{"formula": "InZnScO4", "sg": "R3m", "case": "-1% biaxial strain parallel to (0001)", "xc": "MACE-MPA-0+D3(BJ) (machine-learned potential)", "mean atomic volume [Å³/atom]": 13}